DFT results

r2SCAN ΔSCF with a full core hole gives a surface with HS–Si(O)–O–Si–NH<sub>2</sub> dimers under +0.5% strain a right-atom Si 2p BE shift of 1.28 eV.
r2SCAN ΔSCF with a full core hole predicts that the CH<sub>2</sub>-bridged Si dimer with H on the left atom and Br on the right has a right-atom Si 2p BE shift of 1.11 eV.
r2SCAN ΔSCF with a full core hole predicts that a surface of H<sub>2</sub>N–Si(NH)–Si–PH<sub>2</sub> dimers at a strain of −1.9% has a right-atom Si 2p BE shift of 0.34 eV.
VASP (PBE, half hole) predicts that the NH-bridged Si dimer with Br on the left atom and H on the right has a right-atom Si 2p BE shift of 0.65 eV.